Crystal	Space group	System	Method	Remark	Result
YF3	Pm-3m	-	GGA-PBE	doubtful	directional harmonic mean hole mass ⟨1/mh*⟩⁻¹ 4.321 m₀
Ga2In2SSe3	Cm, No. 8	two-dimensional crystal, 2 monolayers	PBE+D3(BJ)	-	directional harmonic mean hole mass ⟨1/mh*⟩⁻¹ 2.366 m₀
sodium lithium copper oxide (NaLiCu2O4)	P-1, No. 2	-	LDA+U	doubtful: it relaxed to a cell whose proportions differ from the given one's by over 8%	directional harmonic mean hole mass ⟨1/mh*⟩⁻¹ 1.952 m₀
ScGa2AlN4	Cm	-	GGA-PBE	doubtful	directional harmonic mean hole mass ⟨1/mh*⟩⁻¹ 0.740 m₀
barium strontium copper oxide (BaSrCu4O4)	I-4m2, No. 119	-	PBEsol+U	-	directional harmonic mean hole mass ⟨1/mh*⟩⁻¹ 3.485 m₀; highest Γ-point phonon frequency of the simulation cell 591.7 cm^-1; formation energy referenced to the I41/amd phases of SrCu2O2 and BaCu2O2 8.824 meV per atom
Cd6S5Te	P1, No. 1	-	MS2	doubtful	directional harmonic mean hole mass ⟨1/mh*⟩⁻¹ 0.380 m₀
ScInN2	C2/m	-	GGA-PBEsol	doubtful	directional harmonic mean hole mass ⟨1/mh*⟩⁻¹ 0.595 m₀
Re3Te2Se2Br	P-1	-	GGA-PBE	-	directional harmonic mean hole mass ⟨1/mh*⟩⁻¹ 0.511 m₀
NaAg3Li4S4	P-43m	-	GGA-PBE	-	directional harmonic mean hole mass ⟨1/mh*⟩⁻¹ 0.476 m₀; VRH shear modulus G 17.22 GPa; isotropic Young's modulus in the Voigt–Reuss–Hill (VRH) scheme 46.04 GPa; highest Γ-point phonon frequency of the simulation cell 319.5 cm^-1; formation energy referenced to the F-43m phases of NaLiS and AgLiS 2.042 meV per atom; νH 0.337
HfSSe	C2/m, No. 12	-	PBE+D3(BJ)	-	directional harmonic mean hole mass ⟨1/mh*⟩⁻¹ 0.278 m₀
Cl2Cu2P2W	Fmm2, No. 42	-	r2SCAN+SOC	-	directional harmonic mean hole mass ⟨1/mh*⟩⁻¹ 0.797 m₀
ordered MoS0.5Se1.5	P21/m, No. 11	-	GLLB-SC	-	directional harmonic mean hole mass ⟨1/mh*⟩⁻¹ 0.927 m₀